First-principles data

The B_Si-Mg_Si complex in α-quartz SiO2 (P3_221) was studied in HSE (remark: the host may rearrange around B_Si–Mg_Si(+2); another spin is within 0.1 eV), where its total spin moment for q = +2 equals 3 μ_B.